## V7Ru in I4/mmm, (100) surface, 10.5 Å film
HSE06 hybrid DFT results
D(E) averaged from about 0.2 eV below to about 0.2 eV above E_F: 0.817 states/eV per atom

## CoTeS in P3m1, sheet, 4 layers
HSE06 hybrid DFT results
D(E) averaged from about 0.2 eV below to about 0.2 eV above E_F: 0.325 states/eV per atom

## tetragonal intermetallic Ti2MoGa2 in P4/mbm, No. 127, (100)-oriented surface, thickness t = 13.5 Å
DFT (PBEsol) results
D(E) averaged from about 0.2 eV below to about 0.2 eV above E_F: 0.892 states/eV per atom

## cubic intermetallic Mg2YAg in F-43m, No. 216, (110)-oriented surface, thickness t = 5.0 Å
r2SCAN meta-GGA results
D(E) averaged from about 0.2 eV below to about 0.2 eV above E_F: 0.718 states/eV per atom

## rhombohedral intermetallic Ir2CuAl4 in R-3m, No. 166
HLE17 results
D(E) averaged from about 0.2 eV below to about 0.2 eV above E_F: 0.297 states/eV per atom

## orthorhombic intermetallic V11Co in Immm, No. 71, (001)-oriented surface, thickness t = 12.3 Å
r2SCAN+rVV10 results
D(E) averaged from about 0.2 eV below to about 0.2 eV above E_F: 1.218 states/eV per atom

## Au6Cu5 in Immm, (001) surface, 17.8 Å film
r2SCAN meta-GGA results
D(E) averaged from about 0.2 eV below to about 0.2 eV above E_F: 0.279 states/eV per atom

## rhombohedral yttrium carbide Y3C2 in R-3m, No. 166, (11-20)-oriented surface, thickness t = 5.4 Å
vdW-DF3-opt2 results
D(E) averaged from about 0.2 eV below to about 0.2 eV above E_F: 0.502 states/eV per atom

## orthorhombic intermetallic Sc6Au5Ga in Cmmm, No. 65, (010)-oriented surface, thickness t = 7.1 Å
DFT (PBEsol) results
remark: doubtful
D(E) averaged from about 0.2 eV below to about 0.2 eV above E_F: 0.897 states/eV per atom

## orthorhombic intermetallic Pt3Ni in Pmmm, No. 47, (110)-oriented surface, thickness t = 4.4 Å
DFT-LDA results
D(E) averaged from about 0.2 eV below to about 0.2 eV above E_F: 2.048 states/eV per atom
maximum local spin moment: 0.796 μ_B

## monoclinic intermetallic Sc3Zn4Al2 in C2/m, No. 12
DFT-LDA results
D(E) averaged from about 0.2 eV below to about 0.2 eV above E_F: 0.686 states/eV per atom

## trigonal hafnium zirconium tantalum sulfide HfZrTaS6 in P312, No. 149, free-standing 2D crystal, thickness of 2 layers
vdW-DF-cx results
D(E) averaged from about 0.2 eV below to about 0.2 eV above E_F: 0.416 states/eV per atom